First-principles data

Within ωB97M-V//ωB97X-D3(BJ), gaseous Ta(OH)⁺ (quartet, cation of: hydroxotantalum) (remark: the doublet is spin-contaminated, so the true gap may differ much; a ground state's spin is unsure) is found to have an electronic energy of the doublet relative to the quartet of 0.13 eV.

Within DD-RSH-CAM, niobium at the hafnium position (Nb_Hf) in baddeleyite-type HfO2 is found to have a distance from the Nb atom to its nearest neighbour, O (charge -2) of 2.10 Å and a displacement of the Nb atom from the lattice site (charge -2) of 0.16 Å.

Within RPBE, hcp Ru (10-11)[1-210] symmetric tilt grain boundary containing Hf (solute coverage of one atom per 0.66 nm²) (remark: only its sign in r2SCAN was checked against measurements) is found to have a Rice-Wang change in the work of separation per solute atom (negative if embrittling) (solute at its most stable site on either fracture surface) of -0.56 eV.

A freestanding 0.61 nm thick membrane with (100) surface orientation, made of cubic Al3Sc [Pm-3m] (3 atomic planes, Al termination on each side, ordered F adsorption on the top surface at 6 atoms nm⁻²) was studied in PBEsol on rescaled r²SCAN geometries (remark: this method missed its lab check on elements' work functions), where its work function (mean of the top and bottom faces) equals 4.20 eV.